Calculated properties

Ca2FeMo3O12 (space group C2/c, monoclinic) / r²SCAN+U / V/N: 12 Å^3/atom